DFT results

1. hexagonal BaTaS₃ (No. 194): PBEsol density of states N(E) averaged over approximately EF ± 0.2 eV 0.287 states/eV per atom, isotropic shear modulus μ (Hill approximation) 14.78 GPa, Young's modulus (Voigt–Reuss–Hill average) 40.82 GPa, C11 91.50 GPa, C12 38.32 GPa, C13 23.77 GPa
2. tetragonal LaYbTi₂O₆ (No. 123): MACE-MPA-0 (machine-learned potential) heat of formation -3.40 eV per atom
3. cubic PbZrO3 (Pm-3m): AM05 (remark: doubtful) mh* (harmonic average over directions) 1.572 mₑ
4. rhombohedral CuBiAsCl (No. 160): LDA (remark: doubtful: it includes the strain energy of another functional's geometry) heat of formation -0.22 eV per atom
5. trigonal CdMgSSe (No. 156), +1.5% biaxial strain in the (11-20) plane: PBE perpendicular strain ε⊥ along the (112̄0) normal -1.457 %
6. monoclinic Cs₄SnO₄ (No. 15): revPBE (remark: doubtful: it includes the strain energy of another functional's geometry) heat of formation -1.30 eV per atom
7. GeBi2Sb2Te7 (P3m1), -3% biaxial strain in the (0001) plane: rev-vdW-DF2 perpendicular strain ε⊥ along the (0001) normal 3.360 %
8. α-BiFeO₃: HSE06 calculated smallest valence-to-conduction band gap at the same k-point 3.333 eV, largest on-site spin moment 4.118 μ_B; vs lab value: ordered moment 3.8 μB (for Fe, approximate)
9. cubic Tl₂SnCl₆ (No. 225), -0.8% biaxial strain in the (110) plane: HSE06@PBE calculated band gap 3.70 eV
10. cubic Na₂O (No. 224): HSE06 calculated band gap 1.77 eV
11. HfTiS₄, 2D sheet, +2% biaxial strain in its plane: PBE calculated smallest valence-to-conduction band gap at the same k-point 0.638 eV
12. InMnH3 (R3m): PBEsol net magnetic moment μ 0.20 μB per atom